Simulation summary

BaAg2S2 (P-3m1, no. 164), hole transport by HSE06 + SOC => (S²σ/τ)_max at T = 300 K 18 ×10¹⁰ W/(m K² s), (S²σ/τ)_max at T = 600 K 52 ×10¹⁰ W/(m K² s), (S²σ/τ)_max at T = 900 K 83 ×10¹⁰ W/(m K² s)
LaPdP (P6_3/mmc, no. 194) by r2SCAN meta-GGA => mean on-site interatomic force constant (IFC) for La 94 N/m, mean on-site interatomic force constant (IFC) for Pd 90 N/m, mean on-site interatomic force constant (IFC) for P 113 N/m
half-Heusler ZrCoAs, at 300 K by r2SCAN meta-GGA => lattice heat conductivity 23 W/m-K, lattice thermal conductivity without isotope scattering 24 W/m-K, lattice thermal conductivity κL for 100 nm grains 15 W/m-K, lattice thermal diffusivity 9.9 mm²/s, constant-volume heat capacity 2.34 MJ/(m³ K), heat-capacity-weighted anharmonic linewidth (% of frequency) 0.43
rock-salt manganese telluride (Fm-3m, no. 225) by r2SCAN+rVV10 => square root of the per-axis mean-square displacement (MSD) of Mn at 298 K 0.127 angstrom, square root of the per-axis mean-square displacement (MSD) of Te at 298 K 0.103 angstrom
orthorhombic platinum monogermanide, at 300 K by r2SCAN meta-GGA => upper cut-off frequency enclosing 50% of the integrated spectral thermal conductivity κ(ω) 45 cm^-1, upper cut-off frequency enclosing 90% of the integrated spectral thermal conductivity κ(ω) 101 cm^-1
LaAgSb2 (P4/nmm) by r2SCAN meta-GGA => ρ(300 K) 30.0 μΩ cm
K2PaSe3 (C2/m), at 600 K by r2SCAN+rVV10 => upper cut-off frequency enclosing 50% of the integrated spectral thermal conductivity κ(ω) 37 cm^-1, upper cut-off frequency enclosing 90% of the integrated spectral thermal conductivity κ(ω) 87 cm^-1
MgSiAsP (Cc, no. 9), at 600 K by r2SCAN meta-GGA => Λ_median of heat-carrying phonons 93 nm, κ-weighted median phonon speed 3.4 km/s, median lifetime of heat-carrying phonons 22 ps